First-principles data

LiLaW2O8 [I-4], -2% biaxial strain in the (001) plane by DFT (PBEsol) => calculated smallest direct gap 4.090 eV
In2BAlAs4 [P3m1] by PET-OMat-S (machine-learned potential) => frequency of the lowest Γ-point optical mode (negative values denote imaginary frequencies) 35.00 cm⁻¹
HFeS2 [#63], pressurized to 9 GPa by DFT (PBE) (remark: doubtful) => cell volume per atom 12.9 Å^3/atom
ordered InSe0.75S0.25 [#156] by GW (G0W0 from PBE) => calculated smallest direct gap 0.965 eV